## FeSb2 (I4/mcm), +1% uniaxial strain along [001], other dimensions held
DFT-PBEsol results
average nearest-neighbor distance: 2.747 Å
shortest Sb–X distance (X in the first shell): 2.747 Å
maximum first-shell Sb–neighbour separation r$_{max}$: 3.538 Å

## ZrTa$_{3}$WC$_{5}$ (Cm, no. 8), +1.5% equibiaxial strain in (010), other strain components zero
DFT-PBEsol results
average nearest-neighbor distance: 2.213 Å
shortest C–X distance (X in the first shell): 2.183 Å
maximum first-shell C–neighbour separation r$_{max}$: 2.333 Å

## PdTa$_{2}$S$_{5}$Se, ultrathin sheet, ε = +3% along the shortest lattice translation, zero transverse strain
DFT-PBEsol results
average nearest-neighbor distance: 2.409 Å
thickness between the outermost atoms: 3.558 Å
shortest Pd–X distance (X in the first shell): 2.316 Å
maximum first-shell Pd–neighbour separation r$_{max}$: 2.442 Å

## In$_{3}$GaN$_{4}$ (Cm, no. 8), +2.4% equibiaxial strain in (001), other strain components zero
DFT-PBE results
average nearest-neighbor distance: 2.106 Å
shortest In–X distance (X in the first shell): 2.158 Å
maximum first-shell In–neighbour separation r$_{max}$: 2.254 Å

## NbMo3 (R-3m), on the lattice of WMo3
DFT-PBEsol results
average nearest-neighbor distance: 2.717 Å
average nearest-neighbor distance at the 8-coordinate Nb site: 2.717 Å

## CdZnSnGeO$_{6}$ (R3, no. 146), +3.6% shear, axes [0001] and [1-100]
DFT-PBEsol results
average nearest-neighbor distance: 1.971 Å
shortest O–X distance (X in the first shell): 1.912 Å
maximum first-shell O–neighbour separation r$_{max}$: 2.371 Å

## Bi2O2Se (R3m), on the lattice of Bi2O2Te
rev-vdW-DF2 results
average nearest-neighbor distance: 2.544 Å
average nearest-neighbor distance at the 3-coordinate Se site: 2.831 Å

## Sr$_{2}$TiNbO$_{6}$ (P4/mmm, no. 123), -3% equibiaxial strain in (001), other strain components zero
DFT-PBE results
average nearest-neighbor distance: 2.104 Å
shortest Ti–X distance (X in the first shell): 1.943 Å
maximum first-shell Ti–neighbour separation r$_{max}$: 1.987 Å

## Nb$_{2}$O$_{2}$F$_{3}$ (C2/c, no. 15), +3% equibiaxial strain in (001), other strain components zero
DFT-PBEsol results
average nearest-neighbor distance: 2.037 Å
shortest F–X distance (X in the first shell): 2.087 Å
maximum first-shell F–neighbour separation r$_{max}$: 2.138 Å

## Li$_{6}$CS (P-6m2, no. 187), +3% equibiaxial strain in (0001), other strain components zero
DFT-PBE results
average nearest-neighbor distance: 2.203 Å
shortest S–X distance (X in the first shell): 2.374 Å
maximum first-shell S–neighbour separation r$_{max}$: 2.835 Å

## BaPbNb$_{2}$O$_{6}$ (P4/mmm, no. 123), with the lattice vectors of BaPbTi$_{2}$O$_{6}$
DFT-PBEsol results
average nearest-neighbor distance: 2.134 Å
average nearest-neighbor distance at the 6-coordinate Nb site: 1.972 Å

## WGe$_{2}$SiO$_{8}$ (Immm, no. 71), +2.4% equibiaxial strain in (001), other strain components zero
DFT-PBE results
average nearest-neighbor distance: 1.899 Å
shortest O–X distance (X in the first shell): 1.844 Å
maximum first-shell O–neighbour separation r$_{max}$: 2.043 Å

## AlInGa₂Sb₄ (No. 115), under biaxial strain of -1.5% in the (100) plane, other dimensions fixed
DFT-PBE results
average nearest-neighbor distance: 2.694 Å
shortest Al–X distance (X in the first shell): 2.680 Å
maximum first-shell Al–neighbour separation r$_{max}$: 2.690 Å

## CdHg$_{2}$ZnS$_{4}$ (Cm, no. 8), +4.5% shear, axes [010] and [100]
DFT-PBE results
average nearest-neighbor distance: 2.467 Å
shortest S–X distance (X in the first shell): 2.358 Å
maximum first-shell S–neighbour separation r$_{max}$: 2.617 Å

## TiSi (Cmmm, no. 65), ε = +2% along [001], all other strain components zero
DFT-PBEsol results
average nearest-neighbor distance: 2.643 Å
shortest Ti–X distance (X in the first shell): 2.643 Å
maximum first-shell Ti–neighbour separation r$_{max}$: 2.829 Å

## RbZrBr$_{3}$ (P6$_{3}$/mmc, no. 194), +3% shear, axes [1-100] and [11-20]
DFT-PBEsol results
average nearest-neighbor distance: 2.919 Å
shortest Br–X distance (X in the first shell): 2.757 Å
maximum first-shell Br–neighbour separation r$_{max}$: 2.772 Å

## NiAs-type MoN (P63/mmc), +2% biaxial strain in the (0001) plane, other dimensions held
DFT-PBEsol results
average nearest-neighbor distance: 2.184 Å
shortest N–X distance (X in the first shell): 2.184 Å
maximum first-shell N–neighbour separation r$_{max}$: 2.184 Å

## MgCd3Cu2O6 (P3m1), +1.6% biaxial strain in the (0001) plane, other dimensions held
DFT (r2SCAN) results
average nearest-neighbor distance: 2.066 Å
shortest Cu–X distance (X in the first shell): 1.872 Å
maximum first-shell Cu–neighbour separation r$_{max}$: 2.144 Å

## Ga3As2Sb (P2/m), on the lattice of In3As2Sb
DFT (r2SCAN) results
average nearest-neighbor distance: 2.621 Å
average nearest-neighbor distance at the 6-coordinate Ga site: 2.944 Å

## Hf$_{8}$Si$_{7}$Ge (Fmmm, no. 69), with the lattice vectors of Ti$_{8}$Si$_{7}$Ge
DFT-PBEsol results
average nearest-neighbor distance: 2.615 Å
average nearest-neighbor distance at the 12-coordinate Hf site: 2.732 Å

## Ag3CuNi2Sn2 (P-4m2), +1.6% uniaxial strain along [100], other dimensions held
DFT-PBE results
average nearest-neighbor distance: 2.745 Å
shortest Sn–X distance (X in the first shell): 2.713 Å
maximum first-shell Sn–neighbour separation r$_{max}$: 3.292 Å

## In$_{2}$Al$_{2}$PBi$_{3}$ (Pmm2, no. 25), with the lattice vectors of In$_{2}$Al$_{2}$PSb$_{3}$
DFT-PBEsol results
average nearest-neighbor distance: 2.563 Å
average nearest-neighbor distance at the 4-coordinate Bi site: 2.751 Å

## BaCaF$_{4}$ (P4/mmm, no. 123), with the lattice vectors of BaSrF$_{4}$
DFT-PBE results
average nearest-neighbor distance: 2.571 Å
average nearest-neighbor distance at the 8-coordinate Ca site: 2.545 Å

## MgRuP$_{2}$ (R3m, no. 160), with the lattice vectors of CdRuP$_{2}$
DFT (r2SCAN) results
average nearest-neighbor distance: 2.308 Å
average nearest-neighbor distance at the 4-coordinate Mg site: 2.530 Å

## CaOsO$_{3}$ (I4/mcm, no. 140), ε = +2.25% along [110], all other strain components zero
DFT-PBE results
average nearest-neighbor distance: 2.078 Å
shortest Ca–X distance (X in the first shell): 2.389 Å
maximum first-shell Ca–neighbour separation r$_{max}$: 2.390 Å

## Fe4Pt (R-3m), on the lattice of Fe4Co
DFT-PBE results
average nearest-neighbor distance: 2.395 Å
average nearest-neighbor distance at the 8-coordinate Pt site: 2.500 Å

## GeBi$_{2}$Te$_{4}$, ultrathin sheet, +6% in-plane biaxial strain
DFT-PBE results
average nearest-neighbor distance: 3.101 Å
thickness between the outermost atoms: 10.71 Å
shortest Te–X distance (X in the first shell): 2.943 Å
maximum first-shell Te–neighbour separation r$_{max}$: 3.440 Å

## AlB$_{3}$N$_{4}$ (P-43m, no. 215), ε = +4.5% along [111], all other strain components zero
DFT-PBE results
average nearest-neighbor distance: 1.647 Å
shortest Al–X distance (X in the first shell): 1.802 Å
maximum first-shell Al–neighbour separation r$_{max}$: 1.832 Å

## In$_{5}$Sb$_{4}$As (R3m, no. 160), ε = +3% along [0001], all other strain components zero
DFT-PBEsol results
average nearest-neighbor distance: 2.790 Å
shortest As–X distance (X in the first shell): 2.683 Å
maximum first-shell As–neighbour separation r$_{max}$: 2.751 Å

## TaO$_{2}$ (I4$_{1}$/amd, no. 141), with the lattice vectors of TiO$_{2}$
DFT (r2SCAN) results
average nearest-neighbor distance: 1.899 Å
average nearest-neighbor distance at the 6-coordinate Ta site: 2.016 Å

## BiSb$_{3}$Te$_{6}$ (Cm, no. 8), +3% equibiaxial strain in (100), other strain components zero
PBE+D3(BJ) results
average nearest-neighbor distance: 2.914 Å
shortest Sb–X distance (X in the first shell): 2.871 Å
maximum first-shell Sb–neighbour separation r$_{max}$: 3.378 Å

## Mo$_{3}$WSe$_{8}$, ultrathin sheet
DFT-PBE results
average nearest-neighbor distance: 2.550 Å
thickness between the outermost atoms: 3.757 Å
lattice constant a: 6.579 Å
lattice constant b: 11.92 Å
average nearest-neighbor distance at the 3-coordinate Se site: 2.578 Å